Formula & Space group & Case & experimental value & Method & Remark & Surface energy σ [J m-2] \\
\hline
Sc2Au2Sn & P4/mbm & (101) surface & - & r2SCAN+rVV10 & - & 1.5 \\
moganite (SiO$_{2}$) & - & (20$\bar{1}$) slab & SiO2 (amorphous): mean surface energy = 0.27 J/m² (surface enthalpy) & r²SCAN & - & 1.1 \\
GdNiGa2 & Cmmm & (131) surface & - & r²SCAN & - & 1.3 \\
yttrium copper telluride YCu$_{2}$Te$_{3}$ & No. 12 & (001) slab & - & r2SCAN+rVV10 & - & 0.4 \\
Ta3Al & Cmcm & (001) surface & - & r²SCAN & - & 2.5 \\
palladium indium selenide Pd$_{5}$InSe$_{2}$ & No. 139 & (001) slab & - & r²SCAN & - & 0.1 \\
mercury nickel oxide HgNi$_{2}$O$_{4}$ & No. 141 & (103) slab & - & r2SCAN+U+rVV10 & may be polar & 1.1 \\
Li2BaAu3 & Cmcm & (010) surface & - & PBEsol & - & 0.6 \\
ordered Mg$_{0.0625}$Zn$_{0.9375}$BeTe$_{2}$ & No. 119 & (111) slab & - & r²SCAN & - & 0.3 \\
ScSbTe$_{3}$ & No. 160 & (0001) slab & - & r2SCAN+rVV10 & - & 0.2 \\
NdHfSbO$_{6}$ & No. 149 & (0001) slab & - & r²SCAN & - & 1.2 \\
Fe-Zn compound FeZn & No. 123 & (100) slab & - & r²SCAN & - & 2.0 \\
Fe-Co compound Fe$_{4}$Co$_{3}$ & No. 166 & (11$\bar{2}$0) slab & - & r²SCAN & - & 2.6 \\
ordered Mg$_{0.75}$Zn$_{0.25}$S & No. 215 & (211) slab & - & r2SCAN+rVV10 & - & 1.0 \\
barium manganese ruthenium oxide Ba$_{2}$MnRuO$_{6}$ & No. 12 & (100) slab & - & r²SCAN & - & 0.9 \\
Ru-Ir compound Ru$_{5}$Ir$_{3}$ & No. 25 & (001) slab & - & r²SCAN & - & 2.7 \\
Y-Ni-Ga compound Y$_{2}$Ni$_{9}$Ga & No. 65 & (201) slab & - & r²SCAN & - & 2.1 \\
FeB-type HfB & - & (001) slab & - & LDA & - & 2.9 \\
zirconium nickel germanide ZrNiGe$_{2}$ & No. 129 & (112) slab, non-spin-polarized & - & PBEsol & - & 1.7 \\
potassium copper telluride K$_{2}$Cu$_{5}$Te$_{5}$ & No. 63 & (023) slab & - & r²SCAN & - & 0.2 \\
Ti3Hg3O & Fd-3m & (100) surface & - & r2SCAN+rVV10 & perhaps lowered by a distortion & 0.9 \\
Fe-Co compound FeCo$_{3}$ & No. 225 & (100) slab & - & r²SCAN & - & 2.7 \\
Hf3Se2 & I4/mmm & (001) surface & - & r2SCAN+D4 & - & 0.2 \\
ordered Bi$_{2}$Te$_{1.5}$Se$_{1.5}$ & No. 160 & (10$\bar{1}$7) slab & - & r2SCAN+rVV10 & - & 0.5 \\